DFT results

PBEsol run on Zn diffusion along the coincidence interface of Cu(111) with bcc Ta(110), heterointerface cell of 14:10 surface cells at 10.2°, Ta lattice strained to fit by 3.1% and -2.7% (remark: the same calculation in r2SCAN missed its lab check; an idealized interface) finished: E(substitutional Zn) − E(most stable Zn state there) = 0.00 eV, ΔE(Zn_Cu–V_Cu) vs. the lowest-energy Zn configuration there = 0.53 eV
PBEsol run on Zn diffusion along the coincidence interface between Cu (111) and the N-terminated (0001) face of WC-type TaN, 4:3 surface unit cells, twist angle 30°, in-plane strain in TaN of -0.6% and -0.6% (remark: the same calculation in r2SCAN missed its lab check; an idealized interface) finished: E(substitutional Zn) − E(most stable Zn state there) = 0.00 eV, ΔE(Zn_Cu–V_Cu) vs. the lowest-energy Zn configuration there = 0.38 eV
RPBE run on Zn diffusion along the (11-22)[1-100] symmetric tilt grain boundary in hcp Ru (remark: the same calculation in r2SCAN missed its lab check) finished: E(substitutional Zn) − E(most stable Zn state there) = 0.00 eV, ΔE(Zn_Ru–V_Ru) vs. the lowest-energy Zn configuration there = 1.97 eV